{"compound": "Y6GeSb2Se3", "space_group": "C2/m", "method": "r2SCAN+rVV10", "reflectivity at 450 nm [%]": 34, "reflectivity at 550 nm [%]": 31, "reflectivity at 633 nm [%]": 32, "reflectivity at 650 nm [%]": 31}
{"compound": "MnCo3", "space_group": "I4/mmm", "method": "r²SCAN", "reflectivity at 450 nm [%]": 57, "reflectivity at 550 nm [%]": 58, "reflectivity at 633 nm [%]": 62, "reflectivity at 650 nm [%]": 63}
{"compound": "BaYPd2As2", "space_group": "P-3m1", "method": "r²SCAN", "reflectivity at 450 nm [%]": 29, "reflectivity at 550 nm [%]": 46, "reflectivity at 633 nm [%]": 47, "reflectivity at 650 nm [%]": 46}
{"compound": "Pd8Sn2Sb", "space_group": "C2/m", "method": "r²SCAN", "reflectivity at 450 nm [%]": 49, "reflectivity at 550 nm [%]": 51, "reflectivity at 633 nm [%]": 55, "reflectivity at 650 nm [%]": 55}